Computed values

crystal & system & method & remark & result \\
\hline
(100)-oriented silicon (2×1 surface, 1 NH$_{2}$ + 1 H on each dimer, all NH$_{2}$ on one side of the dimer row) & etch step (*Si)2(*SiH)Si(NH2) + HBr(g) → (*Si)2SiBr(NH2) + *SiH2 (HBr breaking the Si-Si dimer bond), 1.18 nm² cell & HSE06-D3(BJ)//r²SCAN+rVV10 & not checked against measurements; a proton is already shared or passed in the adsorbed state & ΔE$_{ads}$ prior to reaction (< 0 when bound) -1.13 eV \\
Ge(100)(2×1) with two Br atoms per dimer (one on each Ge) & etch step (*Ge)2(*GeBr)GeBr + HF(g) → (*Ge)2(*GeBr)GeF + HBr(g) (HF replacing Br), 1.28 nm² cell & HSE06-D3(BJ)//r²SCAN+rVV10 & not checked against measurements & ΔE$_{ads}$ prior to reaction (< 0 when bound) -0.18 eV; ΔE$_{rxn}$ with reactants and products at infinite separation 0.73 eV; E(adsorbed products) − E(separated reactants) 0.46 eV; E$_{des}$ of the gaseous product 0.26 eV \\
α-cristobalite SiO2(101) with 4.9 NH2 per nm² & etch step (*O)Si(OH)3 + H2O(g) → *OH + Si(OH)4(g) (H2O breaking the last Si-O back bond; once the site has reacted with 2 H2O), 1.63 nm² cell & r²SCAN+rVV10 & not checked against measurements; the surface is metastable, as it has a lower form & ΔE$_{ads}$ prior to reaction (< 0 when bound) -0.75 eV; ΔE$_{rxn}$ with reactants and products at infinite separation 0.68 eV; E(adsorbed products) − E(separated reactants) -0.69 eV; E$_{des}$ of the gaseous product 1.36 eV \\
monoclinic HfO$_{2}$(-111) hydroxylated to 2.3 terminal OH/nm² and 2.3 bridging OH/nm², with 2.3 H$_{2}$O/nm² & reaction O-H* + SiCl4 → O-SiCl3* + HCl (first ligand exchange), 1.31 nm² cell & HSE06-D3(BJ)//r²SCAN+rVV10 & not checked against measurements; includes a rearrangement of the surface; other bonds change too; that state lies past the path's highest saddle & ΔE$_{ads}$ of the pre-reaction complex (negative when bound) -1.58 eV \\
bare TiO$_{2}$ anatase (101) & reaction SiCl4 → SiCl3* + Cl* (dissociative adsorption), 1.16 nm² cell & rev-vdW-DF2//r²SCAN+rVV10 & not checked against measurements & ΔE$_{ads}$ of the pre-reaction complex (negative when bound) -0.55 eV; reaction energy relative to the separated reactants -1.35 eV \\
β-Si3N4(0001) with 6.0 NH2 and 6.0 NH per nm² & reaction N-H* + B(NMe2)3 → N-B(NMe2)2* + HNMe2 (first ligand exchange), 1.50 nm² cell & r²SCAN+rVV10 & not checked against measurements & ΔE$_{ads}$ of the pre-reaction complex (negative when bound) -0.80 eV; reaction energy with reactants and products at infinite separation -0.05 eV; ΔE$_{rxn}$ from separated reactants to products still adsorbed on the surface -0.42 eV; ΔE$_{des}$ (gaseous product) 0.37 eV \\